Calculated properties

With GGA-PBEsol, we obtain for Zr substituting for V in VPd3 (Pm-3m) (1 in 8) (remark: not the ground state) a substitution energy E_sub of -2.26 eV.
With GGA-PBEsol, we obtain for a (100) film of Fe3Ir (about 8 Å thick ({0001} on the underlying hexagonal axes), with Mn for the outermost Fe) (remark: doubtful) a net magnetic moment μ of 0.10 μB per atom.
Calculations on the (110) surface of VPt3Zn2 (P4/mmm) (7.8 Å film) with r2SCAN+SOC yield a surface energy σ of 2.13 J/m^2.
With HSE06 hybrid DFT, we obtain for MgZrN2 (Pnma) an average volume per atom of 13.2 Å^3/atom.
Calculations on the (100) surface of Pb4CdTe5 (C2/m) (7.7 Å slab) with MACE-MPA-0 (machine-learned potential) yield a surface energy σ of 0.31 J/m^2.
With r2SCAN meta-GGA, we obtain for the (10-10) surface of CoIn8 (P-62m) (20.2 Å film) an electronic density of states near the Fermi level (within about 0.2 eV) of 0.494 states/eV per atom.
With GGA-PBEsol, we obtain for PdPtCu2 (P4/mmm) an average volume per atom of 13.1 Å^3/atom.
With GGA-PBEsol, we obtain for a Ge atom occupying an Al lattice site (GeAl) in In2AlAs3 (Cm) (1/5 substitution) (remark: doubtful) a substitution energy E_sub of 1.24 eV.
With mBJ, we obtain for HgGa2Se2Te2 (C2) a calculated E_gap of 1.43 eV.
Calculations on a Pt atom occupying a Pd lattice site (PtPd) in PdAgZn2 (Fm-3m) (1/8 substitution) with r2SCAN meta-GGA yield a substitution energy E_sub of -0.16 eV.
With r2SCAN meta-GGA, we obtain for a Ge atom occupying an As lattice site (GeAs) (6-fold site) in SrAs3 (C2/m) (dopant: Ge, 8.33%) a length of lattice vector a of 9.729 angstrom, a b of 7.628 angstrom, a unit-cell parameter c of 5.950 angstrom, a mean dopant–neighbour distance over the 2 closest atoms of 2.466 angstrom and a relative variation of the volume per atom of -0.172 %.
Calculations on a Ta atom occupying an In lattice site (TaIn) in Bi2Te3-type In2Te3 (dopant: Ta, 25%) with HSE06 hybrid DFT yield an electronic density of states near the Fermi level (within about 0.4 eV) of 0.389 states/eV per atom.
Calculations on the (10-10) surface of Sc4Rh2AuCu (R-3m) (5.3 Å slab) with SOGGA (remark: doubtful: it includes the strain energy of another functional's geometry) yield a surface energy σ of 1.67 J/m^2.
With r2SCAN meta-GGA, we obtain for BaCu (R-3m) an electronic density of states near the Fermi level (within about 0.2 eV) of 0.687 states/eV per atom and an average vF of 3.502 10⁵ m/s.
With r2SCAN meta-GGA, we obtain for the (11-20) surface of TiSi2C3 (P3m1) (9.4 Å slab) a conduction band minimum below the vacuum level of 3.82 eV.
Calculations on SnZrBr6 (R-3) with r2SCAN meta-GGA yield a calculated smallest direct gap of 2.125 eV.
With r2SCAN meta-GGA, we obtain for the (11-20) surface of VS (P-6m2) (10.9 Å slab) (remark: doubtful) an electronic density of states near the Fermi level (within about 0.2 eV) of 0.451 states/eV per atom, a spin polarization near EF of -8.63 % and a maximum atom-resolved spin moment of 2.004 Bohr magnetons.
Calculations on a neutral Nb-on-Ta antisite (site 2 of 3) in Ta5NbMo6 (Immm) (24-atom cell, from the pure elements) with GGA-PBEsol yield an energy of formation of 0.12 eV.
With HSE06 hybrid DFT, we obtain for a Ge atom occupying an Al lattice site (GeAl) (site 1 of 3) in Rh6NiAl5 (Cmmm) (1/15 substitution) (remark: doubtful: the run may have ended in a false, metastable or unconverged electronic or spin state) an electronic density of states near the Fermi level (within about 0.4 eV) of 0.171 states/eV per atom, a spin polarization near EF of -18.97 %, a total magnetic moment per cell of 3.97 Bohr magnetons and a maximum atom-resolved spin moment of 1.430 Bohr magnetons.
With DFT-LDA, we obtain for the (11-20) surface of ordered In0.25Al0.75Sb (R3m) (8.8 Å slab) an ionization energy of 4.89 eV.
Calculations on Ag4CuIn (P4/mmm) with HSE06 hybrid DFT yield an electronic density of states near the Fermi level (within about 0.2 eV) of 0.264 states/eV per atom.
With r2SCAN+SOC, we obtain for a Zn atom occupying a Cu lattice site (ZnCu) (site 2 of 2) in Cu3SbTe4 (I-42m) (1/12 substitution) an electronic density of states near the Fermi level (within about 0.4 eV) of 0.343 states/eV per atom.
With PET-MAD-S 1.6+D3(BJ) (machine-learned potential), we obtain for a neutral vacancy on the Te sublattice (VTe) (site 6 of 6) in Cd3HgZn2Te6 (P1) (36-atom cell, chemical potentials of the pure elements) an energy of formation of 2.05 eV.
With DFT-LDA, we obtain for Sn4GeTe5 (I4) (remark: doubtful: it includes the strain energy of another functional's geometry) a ΔHf of -0.19 eV atom⁻¹.